1. monoclinic RbI₂ (space group No. 12): DFT (PBEsol) (remark: without LO-TO splitting) top optical phonon 162 cm-1
2. tetragonal MnFr₂I₂Cl₄ (space group No. 139), -0.5% biaxial strain in the (001) plane: r²SCAN+rVV10 largest spin moment on one atom 3.489 μB, energy relative to the unstrained cell 0.223 meV/atom, mean in-plane stress, positive in tension -0.218 GPa
3. monoclinic Ca₃WO₆ (tricalcium tungstate) (space group No. 12), -3% uniaxial strain along [100]: r2SCAN meta-GGA lowest optical phonon at the zone centre (negative if imaginary) 15.70 cm⁻¹, mean electronic relative permittivity 4.061, long-wavelength refractive index (mean over directions) 2.015
4. tetragonal Ag₂SrSe₂ (space group No. 139): PET-OMat-S (machine-learned potential) shear modulus (Hill average) 15.78 GPa, Young's modulus (Hill average) 42.84 GPa, elastic constant C11 86.69 GPa, elastic constant C12 29.11 GPa, elastic constant C13 32.72 GPa, elastic constant C33 87.01 GPa
5. Al5P2AsBi2 (space group I-4m2): PET-MAD-S 1.6 (machine-learned potential) volume 25.2 Å³/atom
6. tetragonal CaNaRbH₄ (space group No. 107): HSE06 hybrid DFT calculated smallest direct gap 4.172 eV
7. tetragonal NbSbP₂O₁₀ (space group No. 99), +1.6% biaxial strain in the (001) plane: r2SCAN meta-GGA volume 11.9 Å³/atom
8. CrB-type YGe (space group Cmcm), +1.6% biaxial strain in the (001) plane, other dimensions held: DFT (PBEsol) lowest optical phonon at the zone centre (negative if imaginary) 102.4 cm⁻¹
9. cubic Li₄HF₃ (space group No. 221), +0.75% shear strain between [110] and [001]: PBEsol+D3(BJ) calculated band gap 6.89 eV
10. rhombohedral Ag₂MgBa (space group No. 166): PET-OMat-S (machine-learned potential) (remark: without LO-TO splitting) top optical phonon 217 cm-1
11. monoclinic VSbO₅ (space group No. 15): HISS (remark: without LO-TO splitting) top optical phonon 1036 cm-1
12. Sc4S3O4 (space group Amm2): optB86b-vdW (remark: doubtful: it includes the strain energy of another functional's geometry) energy of formation -2.96 eV/atom
13. tetragonal Zn₃PdNi₂ (space group No. 123), on the lattice of Rh2PdZn3: HSE06 hybrid DFT calculated band gap 0.00 eV
14. Th2N2Se (space group P-3m1), -1% uniaxial strain along [1-100]: PBEsol+SOC energy relative to the unstrained cell 0.893 meV/atom, uniaxial stress, positive in tension -1.440 GPa
15. trigonal PtHf₂S₆ (space group No. 164), +1% uniaxial strain along [11-20]: GLLB-SC calculated band gap 1.70 eV
16. MgCuZnCdSe4 (space group I-4), at 2 GPa: optB86b-vdW density of states within about 0.2 eV of the Fermi level 0.636 states/eV per atom
17. tetragonal MoTa₂V (space group No. 123): WC volume 15.9 Å³/atom
18. tetragonal TaSi₂ (tantalum disilicide) (space group No. 129): PET-OMAD-S (machine-learned potential) energy of formation -0.45 eV/atom; vs expt.: TaSi2 (P6222): formation enthalpy = -27.9 kcal/mol (298 K)
19. trigonal La₃C₂ (space group No. 164): MACE-MPA-0 (machine-learned potential) shear modulus (Hill average) 14.29 GPa, Young's modulus (Hill average) 38.64 GPa, elastic constant C11 89.75 GPa, elastic constant C12 40.28 GPa, elastic constant C13 17.91 GPa, elastic constant C33 69.08 GPa
20. NaTaF6 (space group P42/mcm): DFT (PBEsol) energy of formation -3.21 eV/atom
21. orthorhombic SnSc₂Te₄ (space group No. 65): r²SCAN-L density of states within about 0.2 eV of the Fermi level 0.381 states/eV per atom
22. HfTa2V3C3 (space group P3m1): r2SCAN meta-GGA density of states within about 0.2 eV of the Fermi level 0.517 states/eV per atom
23. L12 Zn₃Mn (space group No. 221): DFT (PBEsol) (remark: not the ground state) lowest optical phonon at the zone centre (negative if imaginary) 155.6 cm⁻¹
24. tetragonal ZnGa₂S₄ (zinc gallium sulfide) (space group No. 111): MACE-MPA-0 (machine-learned potential) (remark: without LO-TO splitting) top optical phonon 324 cm-1